First-principles data

We ran HSE06 on Al3Ga2Sb2As3 (#8) (-0.5% biaxial strain in the (001) plane) and found that its calculated lowest direct bandgap is 1.721 eV, its elastic strain energy is 0.500 meV per atom and its average in-plane stress (tensile positive) is -0.635 GPa.
When NaAlSe2 (#5) (+2.4% uniaxial strain along [010]) is calculated with LDA (VWN), the calculated lowest direct bandgap is 2.559 eV.